First-principles data

[rev-vdW-DF2] Al-terminated NiAl(100) surface reaction Cp → cyclo[CCHCHCHCH] + H (all species adsorbed) (remark: this method missed its lab check; a much lower path may exist): forward activation barrier from the adsorbed reactant = 1.55 eV
[r2SCAN+rVV10//rev-vdW-DF2] the reaction Ir(acac)(CO)2* → Ir(CH3C(O)CC(CH3)O)(CO)2* + H* on Ir(211) precovered with 2.2 Si per nm², 1.82 nm² cell, acac: acetylacetonate (remark: the same calculation in rev-vdW-DF2 missed its lab check on clean surfaces' barriers): forward activation barrier from the adsorbed reactant = 0.72 eV, transition-state level on the energy profile, with the gas-phase reactant as zero = -3.32 eV
[optB88-vdW//rev-vdW-DF2] the reaction HCOOH* → HCOO* + H* on Mo(321) precovered with 5.4 I per nm², 1.11 nm² cell (remark: the same calculation in rev-vdW-DF2 missed its lab check on clean surfaces' barriers; the layer rearranges into a higher form than its reference, and a lower one may exist): forward activation barrier from the adsorbed reactant = 0.28 eV, activation energy of the reverse reaction from the separately adsorbed products = 1.50 eV
[optB88-vdW//rev-vdW-DF2] the reaction HCOOH* → HCOO* + H* on Ru(0001) precovered with 1.9 (MeCp) per nm², 1.59 nm² cell (remark: the same calculation in rev-vdW-DF2 missed its lab check on clean surfaces' barriers): forward activation barrier from the adsorbed reactant = 0.23 eV, activation energy of the reverse reaction from the separately adsorbed products = 1.60 eV
[rev-vdW-DF2] reaction Co(acac)2* → Co(acac)* + acac* on Si-terminated CoSi2(111) precovered with 2.7 N(CH3)2 per nm², 1.49 nm² cell, acac: acetylacetonate (remark: this method missed its lab check on clean surfaces' barriers): forward activation barrier from the adsorbed reactant = 0.20 eV, transition-state level on the energy profile, with the gas-phase reactant as zero = -1.37 eV, change in transition-state energy from the clean surface, with both energies relative to the gas = 0.02 eV
[RPBE//rev-vdW-DF2] reaction Rh(acac)(cod)* → Rh(CH3C(O)CHC(CH2)O)(cod)* + H* on Rh(211) precovered with 7.9 O per nm², 1.78 nm² cell, acac: acetylacetonate, cod: 1,5-cyclooctadiene (remark: the surface itself rearranges; the reactant is unbound in this method, so this means little): forward activation barrier from the adsorbed reactant = 1.65 eV
[optB88-vdW//rev-vdW-DF2] Hf(N(CH3)2)4(NH3)* ⟶ Hf(N(CH3)2)4* + NH3* at the Hf/N-terminated HfN(100) surface (remark: the same calculation in rev-vdW-DF2 missed its lab check): forward activation barrier from the adsorbed reactant = 0.38 eV
[optB88-vdW//rev-vdW-DF2] reaction Ti(CH3)2(Cp)* → Ti(CH3)2* + (Cp)* on Si/Ti-terminated C54-TiSi2(131) (axes a < b < c) (remark: the same calculation in rev-vdW-DF2 missed its lab check; a much lower path may exist; DFT didn't follow the whole path): forward activation barrier from the adsorbed reactant = 1.47 eV
[r2SCAN+rVV10//rev-vdW-DF2] Al(N(CH3)2)F* → Al(N(CH3)2)* + F* on the Al/Ru-terminated RuAl(110) surface (remark: the same calculation in rev-vdW-DF2 missed its lab check; the slab's lower magnetic state isn't used; the top lies below the separated reactants or products): forward activation barrier from the adsorbed reactant = 0.96 eV
[r2SCAN+rVV10//rev-vdW-DF2] reaction cyclo[CH(SiCl2)CHCHCHCH]* → cyclo[CH(SiCl)CHCHCHCH]* + Cl* on Mo/Si-terminated tetragonal MoSi2(110) (remark: the same calculation in rev-vdW-DF2 missed its lab check): forward activation barrier from the adsorbed reactant = 0.08 eV